When rocksalt HoSe is calculated with r2SCAN (remark: without LO-TO splitting), the top zone-centre optical mode is 188 cm⁻¹.
When Gd(SeO3)Cl (Pnma) is calculated with r2SCAN (remark: without LO-TO splitting), the top zone-centre optical mode is 867 cm⁻¹.
We ran r2SCAN on Nd₂As₄O₉ (P1̄, No. 2) (remark: without LO-TO splitting) and found that its top zone-centre optical mode is 836 cm⁻¹.
We ran r2SCAN+U on Na₄UMo₄O₁₆ (I4₁/a, No. 88) (remark: without LO-TO splitting) and found that its top zone-centre optical mode is 950 cm⁻¹.
We ran r2SCAN+rVV10 on BaCaMgBi₂ (Cmc2₁, No. 36) (remark: without LO-TO splitting) and found that its top zone-centre optical mode is 242 cm⁻¹.
When Ca₄BiAsO (I4mm, No. 107) is calculated with r2SCAN (remark: without LO-TO splitting), the top zone-centre optical mode is 362 cm⁻¹.
We ran r2SCAN on YOS (Cmce, No. 64) (remark: without LO-TO splitting) and found that its top zone-centre optical mode is 572 cm⁻¹.
When CaSeO₃ (P2₁/c, No. 14) is calculated with r2SCAN (remark: without LO-TO splitting), the top zone-centre optical mode is 831 cm⁻¹.
We ran r2SCAN+rVV10 on RbAuS (Cmcm, No. 63) (remark: without LO-TO splitting) and found that its top zone-centre optical mode is 329 cm⁻¹.
When ordered BaTe₀.₇₅Se₀.₂₅ (Pmmm, No. 47) is calculated with r2SCAN+rVV10 (remark: without LO-TO splitting), the top zone-centre optical mode is 124 cm⁻¹.
When CuAuAl₂O₄ (P6̄m2, No. 187) is calculated with r2SCAN (remark: without LO-TO splitting), the top zone-centre optical mode is 830 cm⁻¹.
When V2GaC (P63/mmc) is calculated with r2SCAN (remark: without LO-TO splitting), the top zone-centre optical mode is 699 cm⁻¹.